DD-PBE0 on HSE06 geometries gives the Cu<sub>La</sub> defect in hexagonal lanthanum oxide (P-3m1) (charge -1, spin 1/2, about Cs symmetry, nucleus: Cu with 4 O at 1.93 to 2.12 Å and 2 La at 3.20 Å, part of the defect and with the most spin) (remark: transition-metal guests' couplings missed their lab check; much of the isotropic part may be the PAW potential's error; the orbital term is left out, and may be large) a Fermi contact contribution to the ⁶³Cu hyperfine coupling of -288 MHz.
DFT-HSE06 predicts that the Al<sub>Hf</sub>-Cu<sub>i</sub> complex in m-hafnium oxide (charge +3, spin 1/2, about C1 symmetry, nucleus: Cu with 5 O at 1.80 to 2.36 Å, 1 Al at 2.53 Å and 1 Hf at 2.68 Å, part of the defect, 3.24 Å from the atom with the most spin) (remark: transition-metal guests' couplings missed their lab check) has a Fermi contact contribution to the ⁶³Cu hyperfine coupling of -1.50 MHz and an anisotropic part (A∥ − A<sub>iso</sub>)/2 of the ⁶³Cu hyperfine interaction of -1.66 MHz.